Computed values

Crystal	System	Method	Remark	Energy referenced to the wurtzite polymorph [meV per formula unit]
zinc-blende GaN co-doped with 8.33% Be on the cation sublattice and 8.33% O on the anion sublattice	fully relaxed Ga44Be4N44O4 supercell, one special quasi-random structure	r2SCAN+rVV10	not checked against measurements	7.2